First-principles data

With hybrid DFT (HSE06), we obtain for Ca11Cd(O2)6F12 (P1) a computed E_gap of 5.04 eV.
Calculations on LiNbF6 (R-3) with DFT (r2SCAN) yield a computed E_gap of 6.12 eV.
With hybrid DFT (HSE06), we obtain for Ca35WN12Te18 (P1) a computed E_gap of 1.28 eV.
Calculations on GaNbO4 (C2/m) with DD-r²SCANH with spin-orbit coupling yield a computed E_gap of 6.16 eV.
With hybrid DFT (HSE06), we obtain for Ba2HgO2Cl2 (C2/m) a computed E_gap of 5.06 eV.
Calculations on Ba3Dy4O9 (R32) with hybrid DFT (HSE06) (remark: 4f levels left out) yield a computed E_gap of 4.71 eV.
With hybrid DFT (HSE06), we obtain for In2SiS (I-42d) a computed E_gap of 1.23 eV.
Calculations on Bi14Mo5O36 (C2) with DD-r²SCANH with spin-orbit coupling yield a computed E_gap of 4.00 eV.
With DFT (r2SCAN), we obtain for KNa3WO5 (C2/m) a computed E_gap of 4.26 eV.
With hybrid DFT (HSE06), we obtain for CdAlSbTe (Pmn2_1) a computed E_gap of 1.73 eV.
With hybrid DFT (HSE06), we obtain for Pd2S3 (Pmmn) a computed E_gap of 1.07 eV.
Calculations on Tl2Fe2HfMo6O24 (P-1) with r²SCAN+U yield a computed E_gap of 2.90 eV.
With r²SCAN+rVV10, we obtain for Ag16Be8Sn8Te32Cl (Cm) (spin-restricted) a computed E_gap of 0.00 eV.
With evGW0, we obtain for BeCdSi2As4 (I-4) a computed E_gap of 2.01 eV.
With r²SCAN0, we obtain for BaRhHf7O16 (P1) a computed E_gap of 4.27 eV.
With hybrid DFT (HSE06), we obtain for ZnSO4 (F-43m) a computed E_gap of 6.55 eV.
With hybrid DFT (HSE06), we obtain for CaSiF6 (R-3) a computed E_gap of 9.71 eV.
With r²SCAN+rVV10, we obtain for BeGeP2 (I-42d) a computed E_gap of 1.10 eV.
With hybrid DFT (HSE06), we obtain for K2SrZn2O4 (Pnna) a computed E_gap of 3.76 eV.
With r²SCAN+rVV10, we obtain for Tm2TeS2 (Pnma) (spin-restricted) (remark: 4f levels left out) a computed E_gap of 0.29 eV.
With G0W0 with spin-orbit coupling, we obtain for RbInTe (P63mc) a computed E_gap of 1.77 eV.
Calculations on Gd5N (R-3m) with r²SCAN+rVV10 yield a computed E_gap of 0.00 eV.
Calculations on TlPrTe2 (R-3m) with hybrid DFT (HSE06) (remark: 4f levels left out) yield a computed E_gap of 0.98 eV.
Calculations on ordered K0.5Li0.5F (C2/c) with DD-r²SCANH yield a computed E_gap of 12.84 eV.